Computed values

Within r²SCAN+rVV10 with HSE06 band edges, the HfTe₂(0001)/Cs₂S₃(110) interface (remark: this method failed a lab check: a barrier's change between two metals on one substrate) is found to have an n-type Schottky barrier height of 1.94 eV and a p-type Schottky barrier height of 0.47 eV.
a-Y₀.₉Al₀.₁O₁.₅ in contact with 4H-SiC was studied in r²SCAN with hybrid band edges (remark: a learned potential made the glass), where its barrier height for holes going from 4H-SiC to Y₀.₉Al₀.₁O₁.₅ equals 2.401 eV.
YB₁₂/c-BN(001) was studied in r²SCAN with HSE06 band edges (remark: this method failed its lab check), where its n-type Schottky barrier height equals 3.37 eV and its p-type Schottky barrier height equals 2.41 eV.
CaTeO₃ (2L) was studied in r²SCAN+rVV10 (remark: this method failed a lab check: normal stiffness), where its interlayer normal stiffness equals 67.6 GPa/nm.